{"compound": "1T-ZrS₂ monolayer, free-standing, with adjacent upper-face and lower-face S vacancies at minimum separation and one Ni atom", "method": "r²SCAN+rVV10", "remark": "not checked against measurements; the empty opening is metastable", "barrier to pass through the sheet from where it lands [eV]": 1.59}
{"compound": "interstitial H at the coincidence interface of Al-terminated θ-CuAl2(001) with Ti(0001)", "system": "one solute atom per 1.08 nm², matched at 3:15 surface cells, rotated by 15°, Ti strained by 0.1% and -3.6%", "method": "r²SCAN", "remark": "not checked against measurements; an idealized interface, with no sites tried inside the Ti; the partner has distorted; the host has moments that may be an artifact; the interface was relaxed in a higher electronic state; the conductor would break within itself first", "free-surface segregation energy from an interstitial site in bulk CuAl2 (negative if bound) (solute on the Ti fracture surface) [eV]": -1.91}
{"compound": "gas-phase dissociation AlCl3(thf)⁺ → AlCl3⁺ + THF", "system": "thf: tetrahydrofuran", "method": "ωB97M-V//ωB97X-D3(BJ)", "remark": "not checked against measurements", "dissociation energy at 0 K [eV]": 3.06}
{"compound": "reaction Ta(N(CH3)2)(NH2)* → Ta(HN(CH3)2)(NH)* on N-terminated ε-TaN(10-11)", "method": "rev-vdW-DF2", "remark": "this method missed its lab check", "activation barrier from the adsorbed reactant [eV]": 1.60}
{"compound": "scandium and tantalum co-doped HfO₂, monoclinic P21/c polymorph, 12.5% and 12.5% of cation sites respectively", "system": "stress-free, one quasi-random Hf24Sc4Ta4O64 cell", "method": "HSE06", "remark": "not checked against measurements", "mean optical permittivity": 4.36}
{"compound": "initially unpassivated GaAs(110) with chlorine adsorbed to an areal density of 3.0 atoms/nm²", "system": "removal of one surface atom as GaCl(g), 1.35 nm² cell", "method": "RPBE//r²SCAN+rVV10", "remark": "not checked against measurements; a rebuilt layer, which a real surface needn't reach; an upper bound", "removal energy (at the easiest site found, with any ligands taken from the surface) [eV]": 1.62}
{"compound": "wurtzite Al0.83Sc0.17N with Gd on 16.7% of the cation sites", "system": "stress-free, one quasi-random Al32Sc8Gd8N48 cell", "method": "HSE06", "remark": "the same calculation in r2SCAN+rVV10 missed its lab check", "electromechanical coupling kt² [%]": 14.2}
{"compound": "gaseous Me2S", "system": "name: dimethyl sulfide", "method": "ωB97X-D3(BJ)", "Hirshfeld charge on each CH3 group [e]": 0.02, "Hirshfeld charge on the S atom [e]": -0.04}
{"compound": "quartz (SiO₂)", "space_group": "P3₂21", "system": "hydrogen–magnesium complex (Hᵢ–Mg_Si), net spin 1 μB at charge -2 and 0 μB at charge -3", "method": "r²SCAN", "remark": "one charge is never the lowest (negative U); the pair isn't bound at some charges; an unsure charge correction; one vibration describes it poorly; such barriers missed their lab check, and real ones can be far lower", "classical capture barrier from the configuration-coordinate curves (electron capture at charge -2) [eV]": 0.97, "Marcus capture barrier (electron capture at charge -2) [eV]": 0.23, "Marcus capture barrier (hole capture at charge -3) [eV]": 0.60}
{"compound": "amorphous InGaZnO_x (In/Ga/Zn molar ratio 5/1/6)", "system": "O atom (bonded to 1 In and 3 Zn; 1.61 Å from the defect) at interstitial H (charge -1; as a hydroxyl; nearest metals In at 2.2 Å, Zn at 2.4 Å, Zn at 2.5 Å, In at 2.5 Å and In at 2.9 Å)", "method": "HSE06 on r²SCAN geometries", "remark": "such values missed their lab check; a learned potential made the glass; metals trap two of the electrons, and in HSE06 such forms are almost never as stable as charge +1; includes a lasting rearrangement of the glass", "quadrupole coupling C_Q of ¹⁷O [MHz]": -0.69}
{"compound": "IrSi(011) surface step from IrCl(CO)₃* + SiI₃* to Ir(CO)₃* + SiClI₃* (terminating layer Si, crystal axes b < a < c)", "method": "harmonic transition-state theory on r²SCAN+rVV10//rev-vdW-DF2", "remark": "the same calculation in rev-vdW-DF2 missed its lab check on barriers; further bonds break past the saddle", "log10 of the forward rate constant in s⁻¹ (200 °C, per site at unit coverages)": -2.2, "log10 of the forward rate constant in s⁻¹ (300 °C, per site at unit coverages)": 0.3, "log10 of the forward rate constant in s⁻¹ (400 °C, per site at unit coverages)": 2.2, "log10 of the backward rate constant in s⁻¹ (300 °C, per site at unit coverages)": 10.7}
{"compound": "CrB-type ScSi", "method": "r²SCAN with spin–orbit coupling", "remark": "not checked against measurements", "ballistic conductance per area (across the (001) plane) [×10¹⁵ S/m²]": 0.821, "ballistic conductance per area (across the (100) plane) [×10¹⁵ S/m²]": 0.251, "ballistic conductance per area (across the (010) plane) [×10¹⁵ S/m²]": 0.322, "ballistic conductance per area (across the (110) plane) [×10¹⁵ S/m²]": 0.270, "ballistic conductance per area (across the (101) plane) [×10¹⁵ S/m²]": 0.630, "ballistic conductance per area (across the (011) plane) [×10¹⁵ S/m²]": 0.775}
{"compound": "the gas-phase dissociative electron attachment e⁻ + RuOI → RuO + I⁻", "method": "PBE0-D3(BJ)//ωB97X-D3(BJ)", "remark": "not checked against measurements; a ground state's spin is unsure", "thermochemical threshold energy at 0 K [eV]": -0.42}
{"compound": "aqueous cleavage of the B-N bond of B(NH2)(OH)-NHB(NH2)2 (a cluster model of boron nitride) by HF2⁻", "system": "3 further explicit waters, etchant at 1 mol/L, associative path", "method": "ωB97M-V/SMD//B3LYP-D4", "remark": "this method missed its lab check; in ωB97M-V/SMD it lies below a neighboring minimum, so is no barrier from that side", "Gibbs energy of the third transition state relative to the separated reactants (H transfer, 25 °C) [kJ/mol]": 38.6}
{"compound": "isolated Se⁰–Nb⁰ atom pair", "system": "lowest electronic state found, head-on collision, by centre-of-mass energy", "method": "scalar-relativistic Hartree-Fock", "remark": "not checked against measurements", "distance of closest approach (at 1 eV) [Å]": 1.890, "distance of closest approach (at 3 eV) [Å]": 1.818, "distance of closest approach (at 10 eV) [Å]": 1.648, "distance of closest approach (at 30 eV) [Å]": 1.424, "distance of closest approach (at 100 eV) [Å]": 1.137, "distance of closest approach (at 300 eV) [Å]": 0.871}
{"compound": "m-HfO₂", "system": "iridium-on-hafnium substitution (Ir_Hf)", "method": "r²SCAN", "remark": "this charge state isn't settled", "distance from the Ir atom to its nearest neighbour, O (charge +2) [Å]": 1.89, "displacement of the Ir atom from the lattice site (charge +2) [Å]": 0.24}